Computed values

Task: estimate the DFT (r2SCAN) result for Ta5W4Ru (P4/mmm, #123).
Answer: electronic DOS in a window of about ±0.2 eV centered on the Fermi energy 0.494 states/eV per atom

Task: estimate the HSE12s result for the Au5Cu (010) surface (Cmmm, #65) (t_film = 12.2 Å) (remark: doubtful).
Answer: electronic DOS in a window of about ±0.2 eV centered on the Fermi energy 0.211 states/eV per atom

Q: What does hybrid DFT (HSE06) give for PrAgPb (P63mc, #186) (remark: not the ground state)?
A: The electronic DOS in a window of about ±0.2 eV centered on the Fermi energy is 1.556 states/eV per atom, the spin polarization ratio near the Fermi energy is 80.83 % and the largest local magnetic moment (spin contribution) is 2.310 μB.

Task: estimate the DFT (r2SCAN) result for the LaRu2Sb2 (101) surface (I4/mmm, #139) (t_film = 8.2 Å).
Answer: electronic DOS in a window of about ±0.2 eV centered on the Fermi energy 0.858 states/eV per atom

Q: What does hybrid DFT (HSE06) give for the LaPd2Sn2 (010) surface (C2/m, #12) (t_film = 6.8 Å)?
A: The electronic DOS in a window of about ±0.2 eV centered on the Fermi energy is 0.549 states/eV per atom.

Q: What does r2SCAN+D3(BJ) give for the Ca2Cu3Ga (10-10) surface (P63/mmc, #194) (t_film = 13.8 Å)?
A: The electronic DOS in a window of about ±0.2 eV centered on the Fermi energy is 0.439 states/eV per atom.

Q: What does hybrid DFT (HSE06) give for the Co5Pd (10-10) surface (P-3m1, #164) (t_film = 4.4 Å) (remark: doubtful: the cells may be in different spin or electronic states, so their differences needn't come from the stated change)?
A: The electronic DOS in a window of about ±0.2 eV centered on the Fermi energy is 0.263 states/eV per atom, the spin polarization ratio near the Fermi energy is -3.76 % and the largest local magnetic moment (spin contribution) is 2.312 μB.

Task: estimate the GAM result for the MgSc5Se6 (010) surface (C2/m, #12) (t_film = 11.5 Å).
Answer: electronic DOS in a window of about ±0.2 eV centered on the Fermi energy 0.620 states/eV per atom